formula; symmetry; theory; result
Fe6Ti4O15; P-1; harmonic phonons (r2SCAN+U, with PBEsol+U's Born charges); "softest zone-centre optic mode frequency (r²SCAN+U, negative when imaginary) 108 cm-1; centroid of the r2SCAN+U phonon DOS 359.5 cm-1; E_ZPE (r²SCAN+U) 66.9 meV atom⁻¹; ω_max (r2SCAN+U) 736 cm-1"
Mn3Al2Ge3O12; Ia-3d; harmonic phonons (r2SCAN+U, with PBEsol+U's Born charges); "softest zone-centre optic mode frequency (r²SCAN+U, negative when imaginary) 95 cm-1; centroid of the r2SCAN+U phonon DOS 398 cm-1; E_ZPE (r²SCAN+U) 74.1 meV atom⁻¹; phonon ω_max (r2SCAN+U) 873 cm-1; 1D u_rms(O) at 0 K (r2SCAN+U) 0.0543 Å; r2SCAN+U mean force constant of O 263 N/m"
BaMn2CmO6; P4/mmm; r2SCAN+U, harmonic; "softest zone-centre optic mode frequency (r²SCAN+U, negative when imaginary) 12 cm-1; max. phonon frequency at q = 0 (r2SCAN+U, without NAC) 605 cm-1; r2SCAN+U frequency of the lowest cell-doubling zone-boundary phonon (imaginary modes listed as negative) -118 cm-1; frequency of the most unstable phonon mode from r²SCAN+U (negative, or 0 if all modes are stable) -118 cm-1; phonon ω_max (r2SCAN+U) 609 cm-1"
SrV2O5; Pmmn; harmonic phonons (r2SCAN+U, with PBEsol+U's Born charges); "softest zone-centre optic mode frequency (r²SCAN+U, negative when imaginary) 82 cm-1; centroid of the r2SCAN+U phonon DOS 382 cm-1; E_ZPE (r²SCAN+U) 71.1 meV atom⁻¹; phonon ω_max (r2SCAN+U) 1006 cm-1; 1D u_rms(O) at 0 K (r2SCAN+U) 0.0583 Å; r2SCAN+U mean force constant of O 231 N/m"